Calculated properties

MACE-MPA-0 (machine-learned potential) predicts that PuPt (No. 221) has a volume per atom of 22 Å³/atom.
DFT-HSE06 predicts that hcp Y has a theoretical band-gap energy of 0.0 eV. Experimentally, Y (P63/mmc) has a band gap of 0 eV (α, a metal, no gap).
AM05 predicts that Pb2Hg2S3Te (No. 38) has an electron effective mass m* of 0.31 m0.
DFT-HSE06 gives Cr3As2O8 (No. 2) (remark: not the ground state) a net magnetization of 0.9 Bohr magnetons per atom.
r²SCAN+SOC predicts that BaCaZn2 (R3m) has a D(E) averaged from about 0.2 eV below to about 0.2 eV above EF of 0.855 states/eV per atom and a Fermi velocity averaged over the Fermi surface of 3.316 10⁵ m/s.
DFT-r2SCAN predicts that mu-Nb6Co7 (No. 166) (pressure: 20 GPa) has a unit cell dimension a of 4.740 Å, a c-axis lattice parameter of 25.09 Å, a ρ_calc of 9.897 g/cc, a mean nearest-neighbour distance of 2.449 Å, a shortest Co–neighbor distance in the first coordination shell of 2.330 Å and a d_max from Co to its first coordination shell of 2.847 Å.
PET-OMat-S (machine-learned potential) gives Pb4MgSe3Te2 (R-3m) a lowest q = 0 optical phonon frequency ν_opt (minus sign if imaginary) of 28.38 cm-1.
HSE06@PBE predicts that BaSe2Mo2O11 (Cmc21) has a theoretical band-gap energy of 4.2 eV.
DFT-r2SCAN gives HfAu2 (No. 139) a unit cell dimension a of 3.550 Å, a c-axis lattice parameter of 8.697 Å, a ρ_calc of 17.34 g/cc, a mean nearest-neighbour distance of 2.896 Å, a shortest Hf–neighbor distance in the first coordination shell of 2.896 Å and a d_max from Hf to its first coordination shell of 2.900 Å. Measurements on it find a = 3.527, c = 8.663 Å (MoSi2 type).
DFT-HSE06 predicts that TiAg2Al (No. 123) (at the lattice parameters of TiCu2Al) (remark: without LO-TO splitting) has a highest phonon wavenumber at q = 0 (without LO–TO splitting) of 346 cm-1.
DFT-PBEsol predicts that SnGe2SiO8 (No. 65) (+0.8% strain applied along the [010] axis) has an electron effective mass m* of 0.25 m0.
DFT-PBEsol predicts that ScAl6GaN8 (No. 156) (+1.2% strain applied along the [0001] axis) has an E_onset (α = 10 μm⁻¹) of 3.827 eV, an optical reflectance for 589 nm light of 17.07 %, a real refractive index (589 nm) of 2.408, an extinction coefficient at 589 nm of 0.000, a real refractive index (193 nm) of 2.832 and an extinction coefficient at 193 nm of 1.314.